{"compound": "P on the Si site at the (112)[1-10] symmetric tilt grain boundary in C11b WSi2", "system": "substitutional at a Si site 2.8 Å from the GB plane, one solute per 0.82 nm²", "method": "DFT-r2SCAN", "remark": "not checked against measurements", "segregation energy from a substitutional site in bulk WSi2 (negative if bound) [eV]": -0.15}